mBEEF predicts that BaP3 (C2/m) has a volume of 25.4 Å³ per atom.
HSE06 predicts that the (001) facet of BaNiSn (P2_13) (film thickness 13.7 Å) (remark: doubtful: it includes the strain energy of another functional's geometry) has an E_surf of 0.78 J/m^2.
PBEsol gives Cd2AlIn3O8 (R-3m) a G_VRH of 51.77 GPa, a modulus of elasticity (Hill average) of 138.9 GPa, a maximum zone-centre phonon frequency ω_max of the modelled cell of 611.8 cm^-1, an energy of mixing ΔE_mix (reference states: CdIn2O4 and CdAl2O4, both in space group Fd-3m) of 27.38 meV atom⁻¹, a Hill-averaged Poisson ratio of 0.342 and a polycrystalline longitudinal sound velocity of 5.704 km s⁻¹.
HSE12 predicts that the (11-20) facet of Cd3ZnSTe3 (R3m) (film thickness 11.0 Å) has an EA of 3.65 eV.